Q: What does r2SCAN+rVV10 give for a free-standing (101) film of 6 cation layers cut from polar orthorhombic (Pca21) Hf0.5Zr0.5O2 (polar axis c, Hf and Zr in alternate planes, with 1 × (F⁻ added on the positive face and O replaced by F on the negative face) per 37 Å² cell) (remark: not checked against measurements; the bare film is only metastable)?
A: The E(modified film + released H2O) − E(bare film + consumed HF), per pair of charges added to the faces is -4.019 eV and the ionization energy shift with respect to the bare film (referenced to the bulk band edge, average of both faces) is 0.44 eV.

Q: What does PBEsol on r2SCAN+rVV10 geometries give for a free-standing (100) film of 6 cation layers cut from antipolar orthorhombic (Pbca) HfO2 (indexed on a 10.0 × 5.2 × 5.0 Å cell, with 2 NH3 taken up on each face per 26 Å² cell) (remark: not checked against measurements; the bare film is only metastable)?
A: The energy of adsorption on the initially bare film, per NH3 (negative when energetically favoured) is -1.292 eV.

Task: estimate the r2SCAN on r2SCAN+rVV10 geometries result for a vacuum-separated ZrO2 (110) slab containing 6 cation planes and constructed from the tetragonal structure (space group P42/nmc) (indexed on a 3.6 × 3.6 × 5.2 Å cell, with 2 × (O replaced by NH) on each face per 26 Å² cell) (remark: not checked against measurements; the bare film is only metastable; it may have no barrier to the lower form; only metastable).
Answer: reaction energy ΔE per replacement of O with NH on the pristine film, consuming NH3 and releasing H2O (negative if favourable) 0.952 eV